Calculated properties

MACE-MPA-0 (machine-learned potential) run on SrAuGa6 in P4/mmm finished: Hill shear modulus = 23.96 GPa, polycrystalline Young's modulus (Hill) = 63.05 GPa, C11 = 81.75 GPa, C12 = 38.81 GPa, C13 = 45.82 GPa, C33 = 91.36 GPa
SevenNet-0 (machine-learned potential) run on TiNbO4 in C2/m finished: Hill shear modulus = 35.77 GPa, polycrystalline Young's modulus (Hill) = 98.92 GPa, VRH Poisson's ratio = 0.383, isotropic aggregate VP = 6.633 km s⁻¹, shear sound speed (polycrystalline) = 2.892 km s⁻¹, elastic Debye temperature θD = 410.9 K
PET-OMat-S (machine-learned potential) run on Sr2Fe3O3S2 in Pbam (remark: doubtful: it relaxed to a cell whose proportions differ from the given one's by over 8%) finished: Hill shear modulus = 39.24 GPa, polycrystalline Young's modulus (Hill) = 101.0 GPa, VRH Poisson's ratio = 0.286, isotropic aggregate VP = 5.260 km s⁻¹, shear sound speed (polycrystalline) = 2.878 km s⁻¹, elastic Debye temperature θD = 379.6 K
MACE-MPA-0 (machine-learned potential) run on Co3Cu3Sn2 in Pm (remark: doubtful: it relaxed to a cell whose proportions differ from the given one's by over 8%) finished: Hill shear modulus = 39.59 GPa, polycrystalline Young's modulus (Hill) = 109.2 GPa, C11 = 252.7 GPa, C12 = 52.28 GPa, C13 = 143.6 GPa, C33 = 164.4 GPa
PBEsol run on Fr2HfH6 in P-3m1 finished: Hill shear modulus = 9.49 GPa, polycrystalline Young's modulus (Hill) = 23.44 GPa, C11 = 31.96 GPa, C12 = 11.03 GPa, C13 = 8.93 GPa
PET-OMat-S (machine-learned potential) run on Sc2OsNi in P4/mmm finished: Hill shear modulus = 55.63 GPa, polycrystalline Young's modulus (Hill) = 145.3 GPa, C11 = 221.4 GPa, C12 = 77.70 GPa, C13 = 83.54 GPa, C33 = 191.6 GPa
PET-MAD-S 1.6 (machine-learned potential) run on Sn3Ge6Si5 in R3m finished: Hill shear modulus = 35.30 GPa, polycrystalline Young's modulus (Hill) = 89.44 GPa, C11 = 114.0 GPa, C12 = 40.88 GPa, C13 = 33.88 GPa, C33 = 130.0 GPa
PET-OMat-S (machine-learned potential) run on Co2Al2Cu3 in I4mm finished: Hill shear modulus = 47.82 GPa, polycrystalline Young's modulus (Hill) = 129.7 GPa, C11 = 167.6 GPa, C12 = 150.6 GPa, C13 = 140.6 GPa, C33 = 157.4 GPa
SevenNet-l3i5 (machine-learned potential) run on CdMg2ZnS4 in P3m1 finished: Hill shear modulus = 19.21 GPa, polycrystalline Young's modulus (Hill) = 51.84 GPa, C11 = 83.71 GPa, C12 = 46.08 GPa, C13 = 40.10 GPa, C33 = 96.19 GPa
PET-OMat-S (machine-learned potential) run on Hf5Se4 in I4/m finished: Hill shear modulus = 47.02 GPa, polycrystalline Young's modulus (Hill) = 119.9 GPa, C11 = 134.0 GPa, C12 = 63.24 GPa, C13 = 62.51 GPa, C33 = 157.5 GPa
EAM (force field) run on TiCo6Al6 in Immm finished: Hill shear modulus = 25.18 GPa, polycrystalline Young's modulus (Hill) = 68.27 GPa, VRH Poisson's ratio = 0.356, isotropic aggregate VP = 4.778 km s⁻¹, shear sound speed (polycrystalline) = 2.261 km s⁻¹, elastic Debye temperature θD = 309.9 K
MACE-MPA-0 (machine-learned potential) run on Sr4CaO5 in I4/m finished: Hill shear modulus = 58.85 GPa, polycrystalline Young's modulus (Hill) = 144.3 GPa, C11 = 169.1 GPa, C12 = 48.56 GPa, C13 = 46.25 GPa, C33 = 170.7 GPa
PET-OMat-S (machine-learned potential) run on Ni6PtPd in Fm-3m finished: Hill shear modulus = 84.37 GPa, polycrystalline Young's modulus (Hill) = 221.5 GPa, C11 = 269.2 GPa, C12 = 160.7 GPa, C44 = 113.5 GPa, VRH Poisson's ratio = 0.312
PET-MAD-S 1.6 (machine-learned potential) run on La2Au6Si in P-3m1 finished: Hill shear modulus = 19.50 GPa, polycrystalline Young's modulus (Hill) = 54.77 GPa, C11 = 115.5 GPa, C12 = 75.02 GPa, C13 = 87.17 GPa, C33 = 143.5 GPa
SevenNet-0 (machine-learned potential) run on Ga3Al2N2As3 in Cm finished: Hill shear modulus = 27.24 GPa, polycrystalline Young's modulus (Hill) = 72.29 GPa, VRH Poisson's ratio = 0.327, isotropic aggregate VP = 4.712 km s⁻¹, shear sound speed (polycrystalline) = 2.390 km s⁻¹, elastic Debye temperature θD = 304.5 K
PET-OMAD-S (machine-learned potential) run on NbRuIrCu in Pmmm finished: Hill shear modulus = 111.2 GPa, polycrystalline Young's modulus (Hill) = 289.7 GPa, VRH Poisson's ratio = 0.303, isotropic aggregate VP = 5.417 km s⁻¹, shear sound speed (polycrystalline) = 2.881 km s⁻¹, elastic Debye temperature θD = 398.2 K
PET-OMat-S (machine-learned potential) run on Ta5Rh4Co in P4/mmm finished: Hill shear modulus = 66.44 GPa, polycrystalline Young's modulus (Hill) = 181.3 GPa, C11 = 323.1 GPa, C12 = 144.6 GPa, C13 = 184.3 GPa, C33 = 335.3 GPa
PET-OMat-S (machine-learned potential) run on Cr3Pt5 in P4/mmm, on the lattice of V3Pt5 finished: Hill shear modulus = 82.32 GPa, polycrystalline Young's modulus (Hill) = 211.8 GPa, C11 = 328.1 GPa, C12 = 36.17 GPa, C13 = 125.8 GPa, C33 = 254.9 GPa
MACE-MPA-0 (machine-learned potential) run on LuNi3Si2 in P6/mmm finished: Hill shear modulus = 90.06 GPa, polycrystalline Young's modulus (Hill) = 227.7 GPa, C11 = 261.7 GPa, C12 = 96.55 GPa, C13 = 102.2 GPa, C33 = 330.1 GPa
LDA run on Cs2SnF6 in Fm-3m finished: Hill shear modulus = 7.52 GPa, polycrystalline Young's modulus (Hill) = 20.36 GPa, C11 = 32.47 GPa, C12 = 18.31 GPa, C44 = 7.84 GPa
MACE-MPA-0 (machine-learned potential) run on La2ErAg in I4/mmm finished: Hill shear modulus = 21.83 GPa, polycrystalline Young's modulus (Hill) = 55.51 GPa, C11 = 70.43 GPa, C12 = 25.79 GPa, C13 = 30.34 GPa, C33 = 52.63 GPa
PET-OMAD-S (machine-learned potential) run on Al3B3Sb4As2 in P3m1 finished: Hill shear modulus = 32.55 GPa, polycrystalline Young's modulus (Hill) = 84.90 GPa, C11 = 112.2 GPa, C12 = 45.29 GPa, C13 = 43.70 GPa, C33 = 169.5 GPa
PET-OMat-S (machine-learned potential) run on Mo4Re in I4/m finished: Hill shear modulus = 116.2 GPa, polycrystalline Young's modulus (Hill) = 303.6 GPa, C11 = 422.1 GPa, C12 = 189.7 GPa, C13 = 175.4 GPa, C33 = 436.0 GPa
PBEsol run on KPN2 in Fd-3m finished: Hill shear modulus = 103.5 GPa, polycrystalline Young's modulus (Hill) = 259.6 GPa, C11 = 251.9 GPa, C12 = 137.2 GPa, C44 = 153.7 GPa